Computed values

RPBE-D3(0) on r²SCAN+rVV10 geometries predicts that one H2S molecule on free-standing monolayer h-BN with a 13-atom hole (the three rings about one B) whose 9 rim atoms each carry one H (remark: r2SCAN+rVV10 missed its lab check on the few such cases measured) has an adsorption energy (in its physisorption well, negative if bound) of -0.340 eV.